First-principles data

BaSrScSbO6 (space group R3) by r2SCAN → mean atomic volume 14 Å3/atom
Pb3GeO8 (space group P2), -3% biaxial strain in the (001) plane by r2SCAN → mean atomic volume 12 Å3/atom